First-principles data

bare (0001) face of beta-Si$_{3}$N$_{4}$, N atom (bonded to 3 F, and to Si of the surface) of intact adsorbed NF3, coverage 0.67 per nm²
functional: r2SCAN+rVV10
remark: the surface is metastable, as it has a lower form; at best metastable, as a reacted form is lower
minimum bond distance r$_{min}$(N–F): 1.34 angstrom
longest N–F bond length: 1.37 angstrom
interatomic distance of the N-Si bond (adsorbate to substrate): 2.16 angstrom
height above the topmost non-hydrogen atom of the adsorbate-free surface: 1.5 angstrom